fluorinated (001)-oriented m-HfO2 slab with 7.6 bridge-bonded F atoms per nm², C atom (bonded to 2 H, C and S) of intact adsorbed EtSH, at a coverage of 0.95/nm² / r²SCAN ΔSCF on r²SCAN+rVV10 geometries (remark: not checked against measurements; one of several forms of this termination; the surface is metastable, as it has a lower form) / core-level binding-energy shift of C 1s with respect to C bonded to 2 H, C and S in EtSH vapor: -0.33 eV / initial-state part of the C 1s shift (relative to C bonded to 2 H, C and S in gaseous EtSH): 0.86 eV / final-state (screening) part of the C 1s shift (relative to C bonded to 2 H, C and S in gaseous EtSH): -1.19 eV